Simulation summary

Formula	Space group	System	Functional	Smallest eigenvalue of the on-site force-constant matrix of B [eV/Å²]	B self-force constant in the principal direction of intermediate stiffness [eV/Å²]	on-site spring constant k_max of boron in the direction of greatest stiffness [eV/Å²]
3C-carborundum	#216	B_i, in the q = +1 charge state	r²SCAN	9.6	22.5	22.5